According to HSE06-D3//r2SCAN+rVV10, MoCl5 adsorbed on fluorinated bixbyite In2O3(111) with 3.4 bridging F per nm² (coverage 0.56 per nm², reacted: split into MoOCl4 (with O from the surface, on F and In) and Cl (on In), 1 Mo-Cl bond opened) (remark: not checked against measurements; other products may be lower) has a reactive chemisorption energy, gas-phase reference (negative = exothermic) of -4.09 eV.
According to RPBE-D3//r2SCAN+rVV10, adsorbed XeF2 on a bare β-Ga2O3 (010) surface (coverage 0.73 per nm², reacted: split into Xe (unbound) and 2 × F (on Ga), 2 Xe-F bonds opened) (remark: not checked against measurements; the surface is metastable, as it has a lower form; other products may be lower) has a reactive chemisorption energy, gas-phase reference (negative = exothermic) of -3.99 eV.
According to rev-vdW-DF2//r2SCAN+rVV10, F2 adsorbate on the clean (110) face of rutile-structured SnO2 (coverage 0.78 per nm², reacted: split into 2 × F (on Sn), 1 F-F bond opened) (remark: not checked against measurements; depends on the slab's thickness) has a reactive chemisorption energy, gas-phase reference (negative = exothermic) of -4.04 eV.
According to RPBE-D3//r2SCAN+rVV10, NH2 adsorbed on Ge(110), with one H on each top Ge atom (coverage 0.74 per nm², reacted: NH3 (with H from the surface, unbound)) (remark: not checked against measurements; other products may be lower) has a reactive chemisorption energy, gas-phase reference (negative = exothermic) of -1.98 eV.
According to HSE06-D3//r2SCAN+rVV10, SiMe3(NMe2) adsorbed on bare tetragonal SrTiO3(001), TiO2-ended (coverage 0.83 per nm², reacted: split into SiC4H12N (on O and Ti) and CH3 (on Ti), 1 Si-C bond opened) (remark: not checked against measurements; the real surface's reconstruction is left out; other products may be lower) has a reactive chemisorption energy, gas-phase reference (negative = exothermic) of -1.97 eV.
According to r2SCAN+rVV10, Ti(OiPr)4 adsorbed on bare Ti(0001) (coverage 0.64 per nm², reacted: split into TiC9H20O3 (on Ti), H (on Ti) and C3H7O (on Ti), 1 Ti-O and 1 C-H bonds opened) (remark: this method missed its lab check; the slab's magnetism is unchecked; the slab's magnetism is probably much exaggerated; other products may be lower) has a reactive chemisorption energy, gas-phase reference (negative = exothermic) of -5.30 eV.
At the r2SCAN+rVV10 level, SiMe3Cl adsorbed on AlN(0001), with three F for every four top Al atoms (coverage 1.00 per nm², reacted: split into SiC3H9 (on F) and Cl (on Al), 1 Si-Cl bond opened) (remark: not checked against measurements; the slab has an unscreened polarization field; other products may be lower) shows a reactive chemisorption energy, gas-phase reference (negative = exothermic) of -2.11 eV.
At the rev-vdW-DF2//r2SCAN+rVV10 level, BCl3 adsorbate on a bare diamond(100) slab, symmetric (2×1) dimer reconstruction (coverage 0.99 per nm², reacted: split into BCl2 (on C) and Cl (on C), 1 B-Cl bond opened) (remark: the same calculation in r2SCAN+rVV10 missed its lab check; other products may be lower) shows a reactive chemisorption energy, gas-phase reference (negative = exothermic) of -2.63 eV.
According to r2SCAN+rVV10, O3 on clean TaC(100) (coverage 0.78 per nm², reacted: split into O (on Ta) and O2 (on Ta), 1 O-O bond opened) (remark: this method missed its lab check; other products may be lower) has a reactive chemisorption energy, gas-phase reference (negative = exothermic) of -8.08 eV.
According to r2SCAN+rVV10, hexafluoroacetylacetone (enol) adsorbed on Si(100)-(2×1), with one F on each dimer atom (coverage 0.85 per nm², reacted: 1 of its O on 1 Si, 1 of its C on 1 Si, inserted into a surface bond, and in the adsorbate 1 O-H bond opened and 1 O-H bond formed, and in the surface 1 Si-Si bond opened) (remark: not checked against measurements; other products may be lower) has a reactive chemisorption energy, gas-phase reference (negative = exothermic) of -1.59 eV.
According to HSE06-D3//r2SCAN+rVV10, SiMe4 adsorbed on chlorinated rutile TiO2(110), with 2.6 terminal Cl and 2.6 bridging Cl per nm² (coverage 0.87 per nm², reacted: split into SiC2H6 (on Cl and O) and C2H6 (unbound), 2 Si-C bonds opened and 1 C-C bond formed) (remark: not checked against measurements; depends on the slab's thickness; other products may be lower) has a reactive chemisorption energy, gas-phase reference (negative = exothermic) of -1.06 eV.
At the RPBE-D3//r2SCAN+rVV10 level, adsorbed HI on a bare monoclinic ZrO2 (-111) surface (coverage 0.75 per nm², reacted: split into I (on Zr) and H (on O), 1 I-H bond opened) (remark: not checked against measurements; other products may be lower) shows a reactive chemisorption energy, gas-phase reference (negative = exothermic) of -1.81 eV.
According to r2SCAN+rVV10, Pt(MeCp)Me3 adsorbed on bare Ta(110) (coverage 0.81 per nm², reacted: split into PtC8H13 (on Ta) and CH3 (on Ta), 4 Pt-C bonds opened) (remark: this method missed its lab check; other products may be lower) has a reactive chemisorption energy, gas-phase reference (negative = exothermic) of -5.96 eV.
At the rev-vdW-DF2//r2SCAN+rVV10 level, SiH(NMe2)3 adsorbed on bare β-Si3N4(0001) (coverage 0.67 per nm², reacted: split into SiC6H18N3 (on N and Si) and H (on N), 1 C-H bond opened) (remark: not checked against measurements; the surface is metastable, as it has a lower form; other products may be lower) shows a reactive chemisorption energy, gas-phase reference (negative = exothermic) of -5.87 eV.